Calculated properties

Formula & Case & Functional & Remark & 0 K thermochemical limit for the reaction [eV] \\
\hline
gas-phase electron-impact dissociative ionization Zn(SH) + e⁻ → SH⁺ + Zn + 2e⁻ & - & PBE0-D3(BJ)//ωB97X-D3(BJ) & not checked against measurements & 11.68 \\
Ru⁺ + O2CH + 2e⁻ product channel in the electron ionization of gas-phase Ru(O2CH) & - & ωB97M-V//ωB97X-D3(BJ) & not checked against measurements; an atom's spin-orbit lowering may be too small & 10.90 \\
the gas-phase dissociative ionization e⁻ + SnMe(OMe) → Sn(OMe)⁺ + CH3 + 2 e⁻ & - & r²SCAN-D4//ωB97X-D3(BJ) & not checked against measurements & 8.77 \\
Si(OSiH3)(g) + e⁻ → Si(g) + SiH3O⁻(g) & - & PBE0-D3(BJ)//ωB97X-D3(BJ) & not checked against measurements & 2.01 \\
gas-phase dissociative ionization e⁻ + InH2(SiMe3) → InH(SiMe3)⁺ + H + 2 e⁻ & - & PBE0-D3(BJ)//ωB97X-D3(BJ) & not checked against measurements & 8.50 \\
electron-induced heterolytic cleavage WOCl → WCl⁺ + O⁻ in the gas phase & - & r²SCAN-D4//ωB97X-D3(BJ) & not checked against measurements & 14.15 \\
gas-phase dissociative electron attachment e⁻ + GeH3(NHMe) → GeH2(NHMe) + H⁻ & - & CCSD(T)//ωB97X-D3(BJ) & not checked against measurements & 2.72 \\
gas-phase dissociative ionization e⁻ + tmeda → (CH3)2NCH2CH2 + NMe2⁺ + 2 e⁻ & parent molecule: tetramethylethylenediamine & ωB97M-V//ωB97X-D3(BJ) & a ground state's spin is unsure; the ion is taken intact, though it has a lower isomer & 12.09 \\